Simulation summary

a mean-field microkinetic model on rev-vdW-DF2 (worse than guessing on published processes) predicts that thermal ALD of Ru on Ru(10-11) from Ru(tmm)(CO)3, then HCOOH (doses: 10 Pa for 2 s then 100 Pa for 10 s, with 5 s purges, tmm: trimethylenemethane) (remark: this model missed its lab check; the model has no sink for the precursor's carbon, so any that stays limits growth; self-limited growth) has a net per-cycle Ru growth at 400 °C of 3.6 atoms/nm².